Calculated properties

Crystal & System & Functional & Effective coordination number of N & Average length of bonds to N [Å] \\
\hline
ZB AlN containing 33.3% zinc and 16.7% tantalum (cation basis) & fully relaxed, single Al$_{24}$Zn$_{16}$Ta$_{8}$N$_{48}$ SQS & r2SCAN+rVV10 & 3.8 & 1.935 \\
layered hexagonal (held flat) Al0.75Sc0.25N with Zn on 6.25% of the cation sites and compensating vacancies on 2.08% of the N sites & stress-free, one quasi-random Al33Sc12Zn3N47 cell & r2SCAN+rVV10 & 4.6 & 1.998 \\
(Zn, Ti)-codoped AlN in the rocksalt structure (16.7% and 16.7% of cation sites, respectively) & fully relaxed, single Al$_{32}$Zn$_{8}$Ti$_{8}$N$_{48}$ SQS & r2SCAN+rVV10 & 5.8 & 2.053 \\
wurtzite Al0.75Sc0.25N with Ga on 8.33% of the cation sites & stress-free, one quasi-random Al32Sc12Ga4N48 cell & r2SCAN+rVV10 & 3.8 & 1.934 \\
Ga-doped layered hexagonal Al$_{0.83}$Sc$_{0.17}$N (16.7% of cation sites, layers held flat) & fully relaxed, single Al$_{32}$Sc$_{8}$Ga$_{8}$N$_{48}$ SQS & r2SCAN+rVV10 & 4.5 & 1.984 \\
wurtzite Al0.75Sc0.25N with In on 12.5% of the cation sites & stress-free, one quasi-random Al30Sc12In6N48 cell & r2SCAN+rVV10 & 3.7 & 1.954 \\
Lu-doped wurtzite Al$_{0.83}$Sc$_{0.17}$N with Lu on 12.5% of cation sites & fully relaxed, single Al$_{34}$Sc$_{8}$Lu$_{6}$N$_{48}$ SQS & r2SCAN+rVV10 & 3.7 & 1.944 \\
wurtzite-type AlN with magnesium substituted on 16.7% and zirconium on 16.7% of the cation sites & (0001) thin film under +3% biaxial strain, one quasirandom Al$_{32}$Mg$_{8}$Zr$_{8}$N$_{48}$ supercell & r2SCAN+rVV10 & 3.8 & 1.967 \\
wurtzite-type GaN with magnesium substituted on 4.17% and hafnium on 4.17% of the cation sites & fully relaxed, single Ga$_{44}$Mg$_{2}$Hf$_{2}$N$_{48}$ SQS & r2SCAN+rVV10 & 4.0 & 1.954 \\
Mg/Ta co-substituted AlN in the layered hexagonal phase, kept flat, with cation-site fractions of 16.7% and 8.33%, respectively & lattice-matched in plane to wurtzite (0001), biaxially strained by 0%, one SQS supercell (Al$_{36}$Mg$_{8}$Ta$_{4}$N$_{48}$) & r2SCAN+rVV10 & 3.7 & 1.867 \\
wurtzite-type GaN with lithium substituted on 4.17% and silicon on 8.33% of the cation sites & fully relaxed, single Ga$_{42}$Si$_{4}$Li$_{2}$N$_{48}$ SQS & r2SCAN+rVV10 & 3.9 & 1.920 \\
wurtzite-type GaN with strontium substituted on 4.17% and hafnium on 4.17% of the cation sites & fully relaxed, single Ga$_{44}$Sr$_{2}$Hf$_{2}$N$_{48}$ SQS & r2SCAN+rVV10 & 3.9 & 1.956 \\